1. GdB6 [Pm-3m]: r²SCAN C11 489 GPa, C12 23.9 GPa, C44 55.4 GPa; vs expt.: C11 = 467 GPa (single crystal, 200 K, ultrasonic), C12 = 51 GPa (single crystal, 200 K, ultrasonic), C44 = 42 GPa (single crystal, 200 K, ultrasonic)
2. C₁₃H₁₆Br₂Zr [P1̄]: r2SCAN+rVV10 C45 0.2 GPa, C46 0.8 GPa, C56 -0.6 GPa
3. Nb3MnRu4 [Pmmm]: r²SCAN C44 98.9 GPa, C55 101 GPa, C66 97.5 GPa
4. Ba₂Zn₂P₂O₁₁Te [P2₁/c]: r²SCAN C11 80.4 GPa, C12 34.9 GPa, C13 31.8 GPa, C22 84.3 GPa, C23 45.1 GPa, C33 102 GPa